Interstitial Zr in ZrAl in Cmcm (having pushed one Al off its site) was studied in RPBE + dilute-defect thermodynamics (remark: not checked against measurements; may depend on the cell's size), where its effective formation energy at low temperature (stoichiometric crystal) equals 3.36 eV.
Within RPBE//rev-vdW-DF2, CH3C(CH)CH2* dissociation to CH2C(CH)CH2* + H* at the (10-15) surface of ruthenium (remark: not checked against measurements) is found to have a reaction energy (each species adsorbed separately) of -0.37 eV.